Simulation summary

Formula & Space group & Case & Functional & Remark & Highest Γ-point phonon frequency [cm⁻¹] \\
\hline
monoclinic ordered In$_{0.5}$Ga$_{0.5}$At$_3$ & C2 & - & r2SCAN+D3(BJ) & without LO-TO splitting & 158 \\
WNi4 & I4/m & -2.4% uniaxial strain along [110] & DFT (r2SCAN) & without LO-TO splitting & 280 \\
tetragonal Ta$_2$Pb & I4/mmm & -3.6% (110) biaxial strain & MACE-MPA-0 (machine-learned potential) & without LO-TO splitting & 180 \\
tetragonal PtNi$_2$Ga$_3$ & P4/mmm & - & DFT (r2SCAN) & without LO-TO splitting & 213 \\
KMg2Cd2P3 & R-3m & on the lattice of KMg2Cd2As3 & DFT (PBEsol) & without LO-TO splitting & 368 \\
Al3P2As & I-4m2 & at 3 GPa & DFT (r2SCAN) & without LO-TO splitting & 463 \\
rhombohedral Cd$_2$HgZnS$_4$ & R3m & - & Stillinger-Weber (force field) & without LO-TO splitting & 442 \\
triclinic PbHfSe$_3$ & P-1 & - & PET-MAD-S 1.6 (machine-learned potential) & without LO-TO splitting & 215 \\
tetragonal SrNiSi & P4/nmm & +0.5% (001) biaxial strain & hybrid DFT (HSE06) & without LO-TO splitting & 350 \\
Hf2MoSiC4 & P3m1 & +2.25% uniaxial strain along [1-100], other dimensions held & PET-OMAD-S (machine-learned potential) & without LO-TO splitting & 723 \\
rhombohedral ZnInAsSe & R3m & - & PET-OMat-S (machine-learned potential) & without LO-TO splitting & 219 \\
Pb3CdS2Se2 & R3m & +2.4% shear strain between [11-20] and [1-100] & PET-MAD-S 1.6 (machine-learned potential) & without LO-TO splitting & 241 \\